crystal; symmetry; case; method; electron work function [eV]
tetragonal ZnHf₅ (110); No. 123; 4.4 Å thick; HSE03; 4.1
hexagonal Ga₂Cu₄ZrSc (11-20); No. 187; 4.2 Å thick; PBEsol; 4.3
tetragonal NiNb₈ (110); No. 139; 6.8 Å thick; PBEsol; 4.7
Sc5Bi4Te; I4/m; (110) surface, 13.2 Å film; r2SCAN+SOC; 3.8